formula & system & functional & remark & segregation energy ΔE$_{seg}$ (zero for Y at the film centre, negative = more stable) [eV per Y] \\
\hline
vacuum-separated ZrO$_2$ ($\bar{1}$11) slab containing 6 cation layers and constructed from the monoclinic structure (space group P21/c) & bare, defects per 44 Å²: 2 Y on Zr and 1 V_O, dopant position: cation layer 1 (surface) & one-shot HSE06 on r2SCAN+rVV10 orbitals and geometries & the same calculation in r2SCAN+rVV10 missed its lab check & -0.986 \\
unsupported 6-cation-layer (100) slab cleaved from ferroelectric o-Hf$_{0.5}$Zr$_{0.5}$O$_2$ (Pca21) & polar axis c, Hf and Zr in alternate planes, 1×2 cell, bare, doped with 2 Y for Hf and 1 O vacancy per 51 Å² cell, dopants in the second cation layer at the face with the lower vacuum level before doping & PBEsol on r2SCAN+rVV10 geometries & the same calculation in r2SCAN+rVV10 missed its lab check; the doped film is only metastable; the doped film is only metastable with the dopants in the middle & -0.066 \\